{"compound": "NiAs-type MoN", "system": "under 10 GPa", "method": "DFT (r2SCAN)", "density of states within about 0.2 eV of the Fermi energy [states/eV per atom]": 0.452, "average Fermi velocity [10⁵ m/s]": 7.180}
{"compound": "CsCl-type ZnLa", "space_group": "Pm-3m, no. 221", "method": "DFT (r2SCAN)", "density of states within about 0.2 eV of the Fermi energy [states/eV per atom]": 1.004, "average Fermi velocity [10⁵ m/s]": 4.112}
{"compound": "hexagonal WNbSe₂Te₂", "space_group": "P-6m2, no. 187", "method": "SCAN", "density of states within about 0.2 eV of the Fermi energy [states/eV per atom]": 0.589}
{"compound": "TiNbAlC", "space_group": "P-6m2", "method": "rSCAN", "density of states within about 0.2 eV of the Fermi energy [states/eV per atom]": 0.323}
{"compound": "orthorhombic AlNi₂As", "space_group": "Pmn2₁, no. 31", "system": "under biaxial strain of -0.8% in the (001) plane", "method": "DFT (r2SCAN)", "density of states within about 0.2 eV of the Fermi energy [states/eV per atom]": 0.299}
{"compound": "WMo7", "space_group": "P2/m", "system": "+1.2% shear strain between [001] and [010]", "method": "DFT-PBEsol", "density of states within about 0.2 eV of the Fermi energy [states/eV per atom]": 0.631, "E(ε) − E(0) [meV atom⁻¹]": 0.756, "stress in shear [GPa]": 1.388}
{"compound": "trigonal Pt₂VSe₄Te₂", "space_group": "P-3m1, no. 164", "system": "under biaxial strain of -2% in the (0001) plane", "method": "PBE+D3(BJ)", "density of states within about 0.2 eV of the Fermi energy [states/eV per atom]": 0.477, "spin polarization near the Fermi level [%]": 65.40, "maximum spin magnetic moment on a single atom [Bohr magnetons]": 1.577, "E(ε) − E(0) [meV atom⁻¹]": 7.074, "mean in-plane stress (negative in compression) [GPa]": -2.240}
{"compound": "tetragonal Ga₄Na", "space_group": "I4/mmm, no. 139", "system": "-3.6% biaxial (001) strain at constant perpendicular cell length", "method": "DFT (LDA)", "density of states within about 0.2 eV of the Fermi energy [states/eV per atom]": 0.190}
{"compound": "monoclinic Au₂Pt₃Ag", "space_group": "C2, no. 5", "system": "under biaxial strain of +1.6% in the (001) plane", "method": "optB86b-vdW", "density of states within about 0.2 eV of the Fermi energy [states/eV per atom]": 0.728}
{"compound": "rhombohedral WSiC₂", "space_group": "R3m, no. 160", "system": "uniaxial strain ∥ [0001]: +2.25%, transverse dimensions constant", "method": "DFT-PBEsol", "density of states within about 0.2 eV of the Fermi energy [states/eV per atom]": 0.401, "average Fermi velocity [10⁵ m/s]": 3.412}
{"compound": "orthorhombic SnGe", "space_group": "Pmna, no. 53", "system": "+1% biaxial (001) strain at constant perpendicular cell length", "method": "DFT (LDA)", "density of states within about 0.2 eV of the Fermi energy [states/eV per atom]": 0.113}
{"compound": "orthorhombic Nb₂AsP", "space_group": "Imm2, no. 44", "method": "DFT-PBEsol", "remark": "doubtful", "density of states within about 0.2 eV of the Fermi energy [states/eV per atom]": 0.172, "average Fermi velocity [10⁵ m/s]": 3.127}
{"compound": "rhombohedral Sn₂Cu₃Rh₃", "space_group": "R-3m, no. 166", "method": "revPBE", "density of states within about 0.2 eV of the Fermi energy [states/eV per atom]": 0.642}
{"compound": "orthorhombic TiCaAsBr", "space_group": "Pmm2, no. 25", "method": "DFT-PBE", "density of states within about 0.2 eV of the Fermi energy [states/eV per atom]": 0.776, "average Fermi velocity [10⁵ m/s]": 2.653, "spin polarization near the Fermi level [%]": 73.00, "maximum spin magnetic moment on a single atom [Bohr magnetons]": 1.445}
{"compound": "tetragonal CrNbN₂", "space_group": "P4/mmm, no. 123", "system": "in the NbVN₂ lattice", "method": "revTPSS", "density of states within about 0.2 eV of the Fermi energy [states/eV per atom]": 0.432, "average Fermi velocity [10⁵ m/s]": 6.213, "spin polarization near the Fermi level [%]": -1.05, "maximum spin magnetic moment on a single atom [Bohr magnetons]": 2.352}
{"compound": "rhombohedral SnMgS₃", "space_group": "R3m, no. 160", "system": "in the MnSnS₃ lattice", "method": "vdW-DF-C09", "density of states within about 0.2 eV of the Fermi energy [states/eV per atom]": 0.381}